First-principles data

Task: estimate the optB88-vdW result for the V_Mn⁰ defect (next to 4 Fe and 4 Mn) in AsFeMn2 in #216 (32 atoms/cell) (remark: doubtful).
Answer: density of states within about 0.4 eV of the Fermi energy 0.700 states/eV per atom, spin polarization near EF 61.04 %, net spin magnetization integrated over the cell 16.98 Bohr magnetons and largest atomic spin magnetic moment 2.493 Bohr magnetons